First-principles data

One He atom in Y₂O₃ in non-crystalline form (most favorable site in one cell, center to nearest glass atom 2.25 Å before insertion, shortest contact after insertion 2.32 Å for He–Y) was studied in r²SCAN+rVV10 (remark: not checked against measurements; a learned potential made the glass), where its incorporation energy E_inc (free-gas reference, negative means bound) equals 0.39 eV and its ZPE correction to E_sol equals 0.06 eV. Substitutional copper on the iridium site in orthorhombic IrSi [Pnma] was studied in RPBE on r²SCAN geometries (remark: not checked against measurements), where its Cu impurity formation energy, referenced to bulk Cu and bulk Ir equals 0.70 eV. Within r²SCAN+rVV10 on r²SCAN geometries, an interstitial La solute atom in hydrogenated amorphous silicon carbonitride SiCN:H (21% H) (q = +2, midgap Fermi level, mean over the most stable site in each supercell) (remark: not checked against measurements; the glass is a bond-switching model; the guest binds to a flaw of the glass in some cells; the glass settled further in some cells; charge or spin leaves the guest in some cells) is found to have an insertion energy relative to bulk La of -2.37 eV and a formation energy with μ_La set to the energy of an isolated La atom of -6.58 eV. Substitutional tin on the carbon site in hexagonal WC [P-6m2] was studied in RPBE on r²SCAN geometries (remark: not checked against measurements), where its solution energy of Sn relative to bulk Sn and diamond equals 9.65 eV. Within optB86b-vdW on r²SCAN geometries, interstitial Zn in Ta5N6 [P63/mcm] (remark: not checked against measurements) is found to have a heat of solution of Zn from bulk zinc of 2.37 eV. Substitutional manganese on the niobium site in hexagonal NbSi₂ [P6₂22] was studied in optB86b-vdW on r²SCAN geometries (remark: not checked against measurements), where its Mn impurity formation energy, referenced to bulk Mn and bulk Nb equals 1.50 eV. Within PBEsol on rescaled r²SCAN geometries, interstitial B in ZrSi2 [Cmcm] (most stable site, B takes a site of Si and pushes that atom out, B next to 3 Si, host Si displaced off the lattice sites, B taken from α-rhombohedral B) (remark: not checked against measurements) is found to have a heat of solution without zero-point correction of 2.37 eV. Mn on Nb's site in NbN [P-6m2] was studied in r²SCAN (remark: not checked against measurements), where its Mn impurity formation energy, referenced to bulk Mn and bulk Nb equals 2.09 eV.